Calculated properties

We ran LDA on WReSe4 (P-6m2) and found that its magnetic moment is 0.04 Bohr magnetons per atom. When Fe2CoPtNi4 (Pmm2) is calculated with PBEsol, the magnetic moment is 1.29 Bohr magnetons per atom. We ran PBEsol on Rb3CrBr6 (I4/mmm) (4 GPa) and found that its magnetic moment is 0.30 Bohr magnetons per atom. We ran r2SCAN on Sr3CaV2O9 (P-62c) and found that its magnetic moment is 0.00 Bohr magnetons per atom. We ran LDA on Li2MnCoAs2 (P-4m2) (+1.6% uniaxial strain along [100]) (remark: doubtful) and found that its magnetic moment is 0.19 Bohr magnetons per atom. We ran WC on MnSe (R-3m) and found that its magnetic moment is 0.00 Bohr magnetons per atom. We ran LDA on WVSeTe3 (P3m1) and found that its magnetic moment is 0.11 Bohr magnetons per atom. When Lu2CoTiO6 (Fm-3m) is calculated with r2SCAN, the magnetic moment is 0.10 Bohr magnetons per atom. We ran PBEsol on RuFe (Cmmm) and found that its magnetic moment is 1.69 Bohr magnetons per atom. When B2 CoFe (4.5 GPa) is calculated with LDA, the magnetic moment is 2.12 Bohr magnetons per atom. In experiments on CoFe (Pm-3m) at ambient pressure, the saturation moment per atom is 2.42 μB (ordered alloy). We ran WC on rutile MoO2 (P42/mnm) (+3.6% uniaxial strain along [001]) and found that its magnetic moment is 0.66 Bohr magnetons per atom. We ran PBEsol on γ-Ni (-1.5% (111) biaxial strain, out-of-plane dimension fixed) and found that its magnetic moment is 0.61 Bohr magnetons per atom. As measured, unstrained Ni (fcc, Fm-3m) has a saturation moment per atom of 0.606 μB (0 K).